Relaxed structures from a DFT study of the aqueous cleavage of the V-O bond of VO(OH)2-OVO(OH)2 (a cluster model of V2O5) by H2O2 (keeping its O-O bond); 3 further explicit waters

They can include metastable forms and fragments. Learned potentials proposed many of the starting structures.

The reactants' complex (12 H, 12 O and 2 V atoms, singlet), relaxed in B3LYP-D4 in a continuum of water:
26
pbc="F F F"
O 0.135 -1.859 3.884
V -0.01 -1.229 2.405
O -0.63 -2.339 1.373
O -1.135 0.221 2.412
O 1.637 -0.693 1.817
V 2.452 0.055 0.463
O 1.869 1.531 0.262
O 2.146 -0.895 -0.97
O 4.2 0.104 0.773
O -0.398 0.389 -3.234
O 0.073 -0.817 -2.61
O -0.399 2.141 -1.138
O -2.196 0.841 0.176
O -1.857 -1.497 -0.87
H -1.81 0.666 1.112
H -1.307 0.706 3.235
H 1.391 -0.738 -1.613
H 4.672 0.954 0.82
H -0.345 1.062 -2.505
H -0.692 -1.114 -2.041
H -0.518 3.088 -1.312
H 0.443 2.048 -0.634
H -2.176 -0.067 -0.289
H -1.522 1.424 -0.322
H -2.607 -2.064 -1.111
H -1.415 -1.918 -0.083

The products' complex (12 H, 12 O and 2 V atoms, singlet), relaxed in B3LYP-D4 in a continuum of water:
26
pbc="F F F"
O -0.647 -0.303 -4.229
V -0.378 0.123 -2.729
O 1.332 0.493 -2.546
O -1.351 1.533 -2.363
O -0.822 -1.216 -1.588
V 0.505 2.053 0.964
O -0.629 2.609 -0.075
O -0.576 0.762 1.967
O 0.926 3.222 1.979
O 2.061 0.668 0.907
O 1.966 1.648 -0.155
O 0.631 -1.375 2.85
O 1.276 -1.647 0.152
O -2.436 -0.27 0.502
H 1.595 0.89 -1.669
H -1.134 1.964 -1.474
H -0.101 -0.027 2.39
H -1.171 -2.051 -1.947
H 1.779 -0.239 0.506
H 0.856 -1.735 1.965
H -1.346 0.367 1.427
H 0.02 -2.015 3.246
H 1.937 -2.204 -0.288
H 0.517 -1.57 -0.475
H -1.929 -0.662 -0.245
H -2.88 -1.018 0.932

An intermediate (12 H, 12 O and 2 V atoms, singlet), relaxed in B3LYP-D4 in a continuum of water:
26
pbc="F F F"
O 1.941 1.403 -2.491
V 0.91 0.866 -1.411
O 0.467 -0.795 -1.792
O -0.481 1.935 -1.445
O 1.644 0.903 0.218
V 1.142 1.011 1.918
O 2.359 0.701 2.891
O 0.116 -0.657 2.036
O 1.387 -2.017 -3.925
O 0.649 2.734 2.201
O -0.388 1.834 2.627
O -2.214 1.792 0.563
O -2.434 -0.755 1.53
O 0.986 -2.456 0.393
H -2.992 -0.791 2.322
H -2.589 0.137 1.14
H -0.888 -0.653 1.89
H 2.355 -2.09 -3.898
H 0.83 -1.249 -2.619
H -2.885 2.492 0.571
H -1.634 1.954 1.347
H 1.202 -1.51 -4.733
H 0.784 -1.972 -0.44
H 0.428 -3.249 0.373
H -1.18 1.842 -0.724
H 0.483 -1.41 1.458

An intermediate (12 H, 12 O and 2 V atoms, singlet), relaxed in B3LYP-D4 in a continuum of water:
26
pbc="F F F"
O 2.172 1.021 -0.698
V 2.236 -0.43 0.072
O 3.751 -0.975 0.062
O 1.644 -0.225 1.798
O 1.142 -1.619 -0.772
V -0.242 -1.984 -1.768
O -0.72 -0.598 -2.797
O 0.108 -3.213 -2.705
O 0.124 2.546 -0.276
O -1.84 -1.283 -0.139
O -1.629 -2.564 -0.771
O -1.769 1.721 -1.768
O -0.722 -1.664 2.17
O -0.169 1.814 2.158
H -2.562 1.485 -1.261
H 2.226 -0.506 2.523
H 0.126 -1.168 2.101
H 0.932 1.972 -0.513
H -0.064 2.319 0.711
H -1.436 -1.42 0.787
H -1.202 -1.249 2.902
H -0.668 2.214 -0.853
H -0.646 -0.646 -3.765
H -1.445 0.872 -2.154
H 0.14 2.478 2.793
H 0.515 1.101 2.162

An intermediate (12 H, 12 O and 2 V atoms, singlet), relaxed in B3LYP-D4 in a continuum of water:
26
pbc="F F F"
O 1.908 0.421 -3.394
V 0.922 0.67 -2.144
O 0.127 -0.981 -1.602
O -0.279 1.671 -2.575
O 1.837 1.323 -0.725
V 2.063 1.379 1.008
O 3.21 2.414 1.346
O 2.499 -0.232 1.647
O -1.318 -2.438 1.425
O 0.611 2.042 1.849
O -0.253 0.93 1.543
O -1.916 1.813 -0.312
O -2.308 -0.861 -0.671
O 1.148 -2.27 0.281
H -3.049 -1.14 -1.232
H -2.416 0.108 -0.523
H -1.773 -1.864 0.769
H -1.405 -1.972 2.27
H 0.625 -1.543 -0.852
H -2.459 2.6 -0.152
H -0.875 1.314 0.849
H 3.366 -0.394 2.058
H -0.845 -0.946 -1.319
H 0.314 -2.393 0.806
H -1.417 1.971 -1.146
H 1.681 -1.623 0.795

An intermediate (12 H, 12 O and 2 V atoms, singlet), relaxed in B3LYP-D4 in a continuum of water:
26
pbc="F F F"
O -2.932 -0.836 -0.629
V -1.487 -0.832 0.026
O -1.456 0.266 1.459
O -1.05 -2.505 0.505
O -0.333 -0.235 -1.089
V 1.321 0.784 -1.102
O 1.796 2.017 -0.172
O 2.102 -0.618 0.085
O 2.254 0.641 -2.404
O -1.024 1.639 -2.855
O -0.054 2.186 -1.953
O -1.453 2.873 0.087
O 1.462 -3.089 -0.503
O 1.128 -0.203 2.503
H -2.272 0.42 1.968
H -1.719 -3.21 0.452
H 1.79 -0.488 1.034
H -0.617 2.537 -1.163
H -1.155 0.741 -2.468
H -1.029 3.579 0.601
H 1.91 -1.578 -0.161
H -1.412 2.077 0.656
H 0.553 -3.053 -0.127
H 1.934 -3.75 0.027
H 0.206 0.067 2.301
H 1.536 0.57 2.923

The products' complex (12 H, 12 O and 2 V atoms, singlet), relaxed in B3LYP-D4 in a continuum of water:
26
pbc="F F F"
O 2.182 -0.679 0.796
V 2.974 -1.147 -0.588
O 4.544 -0.267 -0.775
O 1.851 -0.749 -1.971
O 3.306 -2.724 -0.564
V -1.129 1.266 0.35
O -1.48 1.472 1.876
O -2.82 0.084 -0.049
O -0.469 -0.7 0.597
O -0.954 2.998 -0.302
O -2.226 2.462 -0.54
O -0.473 0.623 -1.728
O -2.582 -1.769 1.899
O 0.912 1.632 0.629
H -2.822 -1.539 2.812
H 0.492 -0.856 0.78
H -1.012 -1.22 1.235
H -2.849 -2.694 1.782
H 4.55 0.674 -0.527
H 0.38 0.119 -1.8
H -0.38 1.375 -2.333
H -2.971 -0.605 0.649
H 1.499 0.826 0.719
H 1.293 2.167 -0.086
H 1.826 -1.344 -2.738
H -3.644 0.593 -0.122

The reactants' complex (12 H, 12 O and 2 V atoms, singlet), relaxed in B3LYP-D4 in a continuum of water:
26
pbc="F F F"
O -3.529 -0.689 -0.272
V -2 -0.903 0.077
O -1.833 -2.029 1.457
O -1.221 -1.57 -1.35
O -1.247 0.639 0.484
V 0.376 1.187 1.106
O 0.269 1.729 2.611
O 1.495 -0.363 1.073
O 0.996 2.334 0.131
O -1.796 2.694 -1.439
O -1.287 3.791 -0.655
O 0.661 -2.193 2.614
O 1.438 -1.213 -1.367
O 1.577 1.237 -2.422
H -2.617 -2.405 1.892
H -0.219 -1.533 -1.37
H 1.231 -1.129 1.724
H -0.365 3.507 -0.461
H -1.813 1.953 -0.793
H -0.261 -2.261 2.268
H 1.589 -0.765 0.142
H 1.067 -3.059 2.45
H 2.061 -1.861 -1.733
H 1.571 -0.358 -1.868
H 2.453 1.535 -2.712
H 1.403 1.724 -1.588
